Dissolved Ni in TiN in Fm-3m (rich limits set by the pure elements or spontaneous vacancies, ignoring other compounds) was studied in r²SCAN (remark: this method missed its lab check), where its equilibrium activation energy for diffusion by the N vacancy mechanism, relative to its most stable site (Ti-rich limit) equals 2.79 eV and its equilibrium Ea for N-vacancy-assisted diffusion from the ground-state site, N-rich equals 8.70 eV.

Ru solute in HfN (hafnium nitride) in Fm-3m (rich limits set by the pure elements or spontaneous vacancies, ignoring other compounds) was studied in optB86b-vdW on r2SCAN geometries (remark: the same calculation in r2SCAN missed its lab check), where its equilibrium activation energy for diffusion by the N vacancy mechanism, relative to its most stable site (Hf-rich limit) equals 3.10 eV and its equilibrium Ea for N-vacancy-assisted diffusion from the ground-state site, N-rich equals 7.96 eV.